DFT results

Crystal & Symmetry & Case & Method & Remark & Result \\
\hline
W4Pt & R-3m, no. 166 & lattice parameters set to V4Pt values & GGA-PBEsol & doubtful & intraband plasma energy for polarisation parallel to the c axis 7.033 eV \\
PtRh2 & P-3m1, no. 164 & lattice parameters set to PtPd2 values & GGA-PBEsol & doubtful & intraband plasma energy for polarisation parallel to the c axis 7.390 eV \\
Y3In2Al & P4/mmm, no. 123 & - & GGA-PBEsol & doubtful & intraband plasma energy for polarisation parallel to the c axis 2.381 eV \\
La3Ga & I4/mmm, no. 139 & - & GGA-PBEsol & doubtful & intraband plasma energy for polarisation parallel to the c axis 4.366 eV \\
TiAlC2 & P-6m2, no. 187 & - & GGA-PBEsol & - & intraband plasma energy for polarisation parallel to the c axis 6.386 eV; direction-averaged ρλ 8.982 10⁻¹⁶ Ω m²; basal-plane ρλ 12.08 10⁻¹⁶ Ω m²; (ρλ)_c 5.936 10⁻¹⁶ Ω m²; polycrystalline Poisson's ratio ν (Hill average) 0.351; longitudinal sound velocity vl (polycrystalline) 8.604 km s⁻¹ \\
MoCuAl2 & P4/mmm, no. 123 & - & r²SCAN & - & intraband plasma energy for polarisation parallel to the c axis 5.325 eV; direction-averaged ρλ 13.81 10⁻¹⁶ Ω m²; basal-plane ρλ 14.24 10⁻¹⁶ Ω m²; (ρλ)_c 13.02 10⁻¹⁶ Ω m² \\
Rh2AgCu3 & P4/mmm, no. 123 & - & GGA-PBEsol & - & intraband plasma energy for polarisation parallel to the c axis 4.341 eV; direction-averaged ρλ 7.283 10⁻¹⁶ Ω m²; basal-plane ρλ 5.858 10⁻¹⁶ Ω m²; (ρλ)_c 14.18 10⁻¹⁶ Ω m²; polycrystalline Poisson's ratio ν (Hill average) 0.365; longitudinal sound velocity vl (polycrystalline) 4.924 km s⁻¹ \\
ZrNbSe4 & I-4m2, no. 119 & -0.5% uniaxial strain parallel to [001] & r²SCAN & doubtful & intraband plasma energy for polarisation parallel to the c axis 1.670 eV \\
CaCu2P & I-4m2, no. 119 & - & GGA-PBEsol & - & intraband plasma energy for polarisation parallel to the c axis 4.289 eV; direction-averaged ρλ 15.95 10⁻¹⁶ Ω m²; basal-plane ρλ 17.92 10⁻¹⁶ Ω m²; (ρλ)_c 13.07 10⁻¹⁶ Ω m²; polycrystalline Poisson's ratio ν (Hill average) 0.373 \\
TiTaN & P4/nmm & - & GGA-PBEsol & doubtful & intraband plasma energy for polarisation parallel to the c axis 2.850 eV \\
CaYSb & P4/nmm & - & GGA-PBEsol & doubtful & intraband plasma energy for polarisation parallel to the c axis 1.772 eV; (ρλ)_c 35.20 10⁻¹⁶ Ω m² \\
TiPd3Zn2 & P4/mmm & - & GGA-PBEsol & - & intraband plasma energy for polarisation parallel to the c axis 5.483 eV; direction-averaged ρλ 11.41 10⁻¹⁶ Ω m²; basal-plane ρλ 11.25 10⁻¹⁶ Ω m²; (ρλ)_c 11.75 10⁻¹⁶ Ω m²; polycrystalline Poisson's ratio ν (Hill average) 0.338; longitudinal sound velocity vl (polycrystalline) 5.054 km s⁻¹ \\
Y2TiNbSi2 & P-4m2, no. 115 & - & r²SCAN & doubtful: the cells may be in different spin or electronic states, so their differences needn't come from the stated change & intraband plasma energy for polarisation parallel to the c axis 1.672 eV \\
IrPdO2 & R-3m, no. 166 & - & r²SCAN & doubtful: two programs disagree under PBEsol & intraband plasma energy for polarisation parallel to the c axis 0.583 eV; (ρλ)_c 680.9 10⁻¹⁶ Ω m² \\
Mg2InN & R-3m, no. 166 & - & GGA-PBEsol & doubtful & intraband plasma energy for polarisation parallel to the c axis 2.197 eV; (ρλ)_c 47.63 10⁻¹⁶ Ω m² \\
Sc2AuCuGe2 & P3m1 & - & GGA-PBEsol & doubtful & intraband plasma energy for polarisation parallel to the c axis 1.055 eV; (ρλ)_c 130.1 10⁻¹⁶ Ω m² \\